Simulation summary

| Formula | Space group | Method | Ionisation energy [eV] |
|---|---|---|---|
| rhombohedral Cu1 P2 Sb1 Te6(0001) surface | R-3, No. 148 | r2SCAN+rVV10 | 5.3 |